First-principles data

| Crystal | Symmetry | Functional | Incompressibility [GPa] |
|---|---|---|---|
| Ag2ZnSiTeS3 | Cm | r²SCAN+rVV10 | 64 |
| B₄Co₃Fe | Pm | DFT-r2SCAN | 295 |
| Be₃Rh₄Ti | P4/mmm | DFT-r2SCAN | 223 |
| skutterudite Ge₃Rh₂Se₃ | - | r²SCAN+rVV10 | 115 |